{"compound": "HgMg2TeSSe", "space_group": "Pm", "method": "HSE", "remark": "doubtful: it includes the strain energy of another functional's geometry", "excess enthalpy over a mechanical mixture of P3m1 HgMg2S2Se and P3m1 HgMg2Te2Se [meV/atom]": 13.59}
{"compound": "Hg4Mg8Te7SSe4", "space_group": "P3m1", "method": "GGA-PBEsol", "excess enthalpy over a mechanical mixture of P3m1 HgMg2S2Se and P3m1 HgMg2Te2Se [meV/atom]": -0.459, "harmonic mean of the directional hole effective masses [m_e]": 0.132}
{"compound": "Hg4Mg8TeS7Se4", "space_group": "P3m1", "method": "GGA-PBEsol", "excess enthalpy over a mechanical mixture of P3m1 HgMg2S2Se and P3m1 HgMg2Te2Se [meV/atom]": 1.427, "harmonic mean of the directional hole effective masses [m_e]": 0.227}